Simulation summary

1. RuCpEt(CO)2 adsorbed on W(110), with half a layer of O in threefold hollows (2×1), coverage 0.88 per nm², intact: r2SCAN+rVV10 shortest C_ads–W_surf bond distance 2.26 Å, shortest O_ads–W_surf bond distance 2.17 Å, largest Δr(C–O) upon adsorption 0.159 Å, largest Δr(Ru–C) upon adsorption 0.063 Å, largest C-C bond length change, adsorbed minus free molecule -0.019 Å